DFT-LDA gives rutile-type CrO<sub>2</sub> (uniaxial strain ε = +1.5% along [001]) a N(E) within ~0.2 eV of E<sub>F</sub> of 0.240 states/eV per atom, a spin polarisation in the vicinity of the Fermi level of 99.66 % and a maximum atom-resolved spin moment of 1.962 Bohr magnetons. GGA-PBEsol predicts that Pb<sub>2</sub>FeBiO<sub>6</sub> (space group P4/mmm) (lattice fixed to that of Pb<sub>2</sub>FeNbO<sub>6</sub>) has a N(E) within ~0.2 eV of E<sub>F</sub> of 0.347 states/eV per atom, a spin polarisation in the vicinity of the Fermi level of -59.55 % and a maximum atom-resolved spin moment of 2.862 Bohr magnetons.